Computed values

1. GaN(10-10), with one F on each top Ga and one H on each top N, band of the antisymmetric Ga-N stretch of NH bonded to three Ga (11 modes per cell), slab model with a cell area of 1.0 nm²: DFT (PBEsol) (remark: not checked against measurements; less sure, as it couples to atoms that were held; rough, from few k-points) integrated IR absorption intensity per cell, summed over both in-plane polarisations 1100 km/mol
2. amorphous In-Ga-O with In:Ga = 1:1, Ga atom (bonded to 4 O at 1.79 to 1.86 Å), defect-free quenched configuration #7: LAK on r2SCAN geometries (remark: such values missed their lab check; a learned potential made the glass) quadrupole interaction constant C_Q of the ⁷¹Ga nucleus 18.7 MHz
3. gas-phase dissociative electron attachment e⁻ + BMe2Ph → BMe2⁻ + Ph: ωB97M-V//ωB97X-D3(BJ) (remark: not checked against measurements) thermochemical reaction threshold ΔE(0 K) 4.98 eV
4. amorphous In-Ga-Zn-O (In:Ga:Zn = 1:3:6), O atom (bonded to 3 Ga and 1 Zn; 2.49 Å from the defect) at an O vacancy with one H 3.7 Å away (charge -1; as H on metal; the missing O was bonded to 1 Ga and 3 Zn; the metals nearest to the vacant site are Ga at 1.3 Å, Ga at 1.7 Å, Zn at 2.3 Å, Zn at 3.3 Å and Zn at 3.4 Å): r2SCAN meta-GGA (remark: such values missed their lab check; a learned potential made the glass; metals trap two of the electrons, and in HSE06 such forms are almost never as stable as charge +1) ¹⁷O quadrupole coupling constant (C_Q) 2.89 MHz, electric-field-gradient (EFG) asymmetry η 0.82
5. amorphous In2O3, In atom (bonded to 6 O; 2.52 Å from the defect) at an O vacancy holding one H (charge +1; as H on metal; the missing O was bonded to 4 In; nearest metals In at 2.3 Å, In at 2.4 Å, In at 2.5 Å, In at 2.5 Å and In at 3.0 Å): r2SCAN meta-GGA (remark: not checked against measurements; a learned potential made the glass; without the cell's charged background, about 0.2 eV higher per unit of positive charge; with the core hole its sign may differ) In 1s binding energy shift without final-state effects, relative to the In average in the defect-free film 0.22 eV, initial-state In 1s core-level shift (CLS) from the same atom's binding energy in the pristine structure 0.10 eV
6. SiC (P63mc), Si-site Ni impurity at the basal 90° Shockley partial dislocation with C core, 4H polytype, Burgers vector 1/3⟨1-100⟩, line along ⟨11-20⟩, glide plane (0001), core structure: glide set, with the single-period reconstruction, one defect per 12.3 Å of line: r2SCAN meta-GGA (remark: this method missed its lab check in Si) Eb to the dislocation (Eb > 0 attractive), EF at midgap, q_core = 0, q_bulk = -1 0.86 eV, defect–dislocation binding energy for q = +1, positive for attraction 1.54 eV, defect–dislocation binding energy for q = 0, positive for attraction 1.40 eV, defect–dislocation binding energy for q = -1, positive for attraction 0.67 eV, defect–dislocation binding energy for q = -2, positive for attraction 0.76 eV
7. Sc substituting for one Al atom at a depth of 1.1 Å in Al-terminated Al3Ta(110): BEEF-vdW on rescaled rev-vdW-DF2 geometries (remark: the same calculation in rev-vdW-DF2 missed its lab check on pure metals) substitution energy of Sc for Al relative to bulk Sc and bulk Al 0.54 eV, impurity segregation energy, E(this site) − E(same site type 4.0 Å deep) -0.14 eV
8. Ge–Se bond scission in GeH2(OH)-SeGeH3, a molecular model of GeSe, via acidic hydrolysis with H3O⁺ in water, 3 additional explicit water molecules, 1 M etchant, associative mechanism: ωB97M-V/C-PCM//B3LYP-D4 (remark: this method missed its lab check; in ωB97M-V/SMD it lies below a neighboring minimum, so is no barrier from that side; probably too high, as the hydronium must stay beside the bond) Gibbs energy ΔG at 25 °C of transition state 3 (germanium–selenium bond cleavage accompanied by hydrogen transfer) referenced to infinitely separated reactants 79.7 kJ mol⁻¹